Simulation summary

- B4AsP3 (P-43m): MS1 volume 12.2 Å³/atom
- L12 Pt3Ag (Pm-3m): AM05 lowest optical phonon at the zone centre (negative if imaginary) 127.4 cm⁻¹
- InAl3N3Sb (P3m1, No. 156): RPA@r2SCAN formation energy -1.02 eV/atom
- PdPt2Sb2 (R-3m, No. 166), uniaxially strained by -1% along [1-100]: r2SCAN meta-GGA volume 19.9 Å³/atom
- Sc2SeO (R-3m, No. 166): HSE06 hybrid DFT formation energy -2.21 eV/atom
- InAl2PAs2 (P3m1): r2SCAN meta-GGA volume 23.8 Å³/atom
- CaZn2P2 (P-3m1): WC theoretical band gap 0.75 eV
- 2H-vanadium(IV) selenide: PBEsol+DMFT largest lasting moment of a d shell in the paramagnet 0.598 μB, largest instantaneous moment of a d shell 1.867 μB, mass enhancement of the quasiparticles 1.637
- TiAl2Si2 (P-3m1, No. 164), in the ScAl2Si2 lattice: PBEsol+DMFT largest lasting moment of a d shell in the paramagnet 0.347 μB, largest instantaneous moment of a d shell 1.725 μB, mass enhancement of the quasiparticles 1.248
- Heusler MnRh2Al: r2SCAN meta-GGA (remark: without LO-TO splitting) highest zone-center phonon 298 cm-1
- LiCa2AgI6 (R3, No. 146): DFT (PBEsol) (remark: doubtful) hole mass (harmonic mean over directions) 3.350 m_e
- RbReCl6 (R-3, No. 148): PBEsol+SOC density of states within about 0.2 eV of the Fermi level 0.522 states/eV per atom, largest spin moment on one atom 1.378 μB, largest orbital moment on one atom, in size 0.327 μB
- N2S3O2 (C2/c, No. 15), pressurized to 8 GPa: DFT-LDA volume 12.3 Å³/atom
- K2HSCl (P21/m, No. 11): PET-MAD-S 1.6 (machine-learned potential) formation energy -1.44 eV/atom
- ScCuTe2 (P-421m): SevenNet-l3i5 (machine-learned potential) volume 25.4 Å³/atom
- MoWAu10 (C2/m, No. 12): r2SCAN meta-GGA magnetic moment 0.10 μB/atom